Computed values

Sc10Ge6C(0001) surface (P-31m), top layer a half-occupied layer of Sc, then 3 Ge by DFT (r2SCAN) => direction-averaged surface stress (tensile positive) 0.3 N/m
sodium tellurate dihydrate (Na2H4TeO6) (C2/c) by r²SCAN+rVV10 => E_exf per unit area 58.6 meV/Å², E_exfoliation 132 meV atom⁻¹, exfoliation energy E_exf with the layer frozen at its bulk geometry 79.8 meV/Å²
ordered Hg0.5Cd0.5Te(11-20) surface (P3m1), top layer HgCdTe2, then HgCdTe2 by r²SCAN+rVV10 => outward shift δz of outer Hg atoms with respect to mid-slab -0.60 angstrom, outward shift δz of outer Te atoms with respect to mid-slab 0.20 angstrom, outward shift δz of outer Cd atoms with respect to mid-slab -0.62 angstrom
ordered Hg0.5Cd0.5O (C2/m), La(Hg) center, in equilibrium with the phases into which the crystal would decompose by r²SCAN with HSE06 band edges (remark: The perfect crystal gains by a distortion that a defect or a carrier set off in the larger supercell, so it is probably unstable at 0 K, and these numbers are for the undistorted form) => formation energy for E_F in the middle of the band gap 2.34 eV
SnSbBS4(10-1) surface (P21), top layer Sn, then S, from the bulk band edges by r²SCAN+rVV10 => ionization potential (IP) 5.50 eV
LaMgB3O7 (Cmme), (010) surface, ending in half a plane of LaO over BO, from the bulk band edges by DFT (r2SCAN) => electron affinity χ 0.25 eV
ZnBeTe2 (Pmn21), Te(Zn) center, in the growth that favours it most by r²SCAN+rVV10 with HSE06 band edges => formation energy for E_F in the middle of the band gap 2.10 eV
B2 TiCo(111) surface (Pm-3m), top layer Ti, then Co and, on the other side, top layer Co, then Ti by DFT (r2SCAN) => average surface formation energy 2.71 J/m^2, isotropic part of the mean tensile surface stress 2.1 N/m
perovskite SrBiO3, strontium diffusion via vacancies, ion charge: 2, path: the easiest by r²SCAN on a learned potential's paths => migration energy 2.09 eV
V0.75Nb0.25B2 (P6/mmm), statistically disordered mixed crystal by DFT (r2SCAN) => mixing enthalpy ΔH_mix 27.2 meV atom⁻¹, mixing enthalpy interaction parameter 0.435 eV per shared site, ρ 5.62 g/cc, relative volume of mixing ΔV_mix/V_Vegard 0.8 %
β-Ca3Al2N4, H(i) center by r²SCAN with HSE06 band edges (remark: further charges may be stable) => transition level (+1/-1) above E_v 2.23 eV, transition level (+1/-1) below E_c 1.52 eV
LaCu2(10-11) surface (P6/mmm), top layer Cu, then La by DFT (r2SCAN) => outward shift δz of outer Cu atoms with respect to mid-slab -0.24 angstrom